Calculated properties

r2SCAN+rVV10 predicts that a surface Mo atom (bonded to 10 Mo, and to 2 C of the adsorbate; 0.2 Å above the adsorbate-free surface's top heavy atom; one of 2 alike) beside intact adsorbed tricarbonyl(1,3-cyclohexadiene)ruthenium on bare Mo(110) (coverage 0.89 per nm²) has a minimum bond distance r_min(Mo–Mo) of 2.72 Å, a maximum bond distance r_max(Mo–Mo) of 3.25 Å, a d_min(Mo_surf–C_ads) of 2.19 Å and a d_max(Mo–C) to the adsorbate of 2.32 Å.